Computed values

When Ti₂RhPd [P4/mmm] is calculated with r²SCAN, the fastest spin-wave speed is 18 km s⁻¹.
We ran r²SCAN on La₃FeGaS₇ [P6₃] and found that its fastest spin-wave speed is 19 km s⁻¹ and its magnon velocity (minimum) is 0.68 km s⁻¹.
We ran r²SCAN on V₂Co₂Pt [P4/mbm] and found that its fastest spin-wave speed is 38 km s⁻¹.
When KMnIrO6 [P312] is calculated with r²SCAN, the fastest spin-wave speed is 3.9 km s⁻¹ and the magnon velocity (minimum) is 0.65 km s⁻¹.
We ran r²SCAN on VNi₄Al₃ [P4/mmm] (remark: The state that began with all its spins parallel has lost its moments, and lies 3.5 meV per spin above this order in r2SCAN, which is far less than parallel spins do in the model. So its spins don't follow the model, and none of these values can be relied on) and found that its fastest spin-wave speed is 31 km s⁻¹.
We ran r²SCAN on V3Ga2Al [Cmmm] (remark: The state that began with all its spins parallel has lost its moments, and lies 75 meV per spin above this order in r2SCAN, which is far less than parallel spins do in the model. So its spins don't follow the model, and none of these values can be relied on) and found that its fastest spin-wave speed is 160 km s⁻¹.
We ran r²SCAN on TaFeGe [P4/nmm] and found that its fastest spin-wave speed is 19 km s⁻¹ and its magnon velocity (minimum) is 14 km s⁻¹.
We ran r²SCAN on ordered Hf₀.₂₅Zr₀.₇₅Fe [P4/mmm] and found that its fastest spin-wave speed is 69 km s⁻¹.
We ran r²SCAN on La₂Co₂Ge [C2/c] (remark: With all its spins parallel, the crystal lies 4.2 meV per spin above this order in r2SCAN, which is far less than in the model. So its spins don't follow the model, and none of these values can be relied on) and found that its fastest spin-wave speed is 29 km s⁻¹.
We ran r²SCAN on Ti₄MnPd [P4/mmm] and found that its fastest spin-wave speed is 20 km s⁻¹ and its magnon velocity (minimum) is 16 km s⁻¹.